When a vertical GaS/PdS2 heterostructure of monolayers is calculated with r2SCAN+rVV10, the interlayer binding energy is 13.7 meV/Å², the d_interlayer is 3.32 Å and the interfacial dipole step ΔV is -0.0543 eV.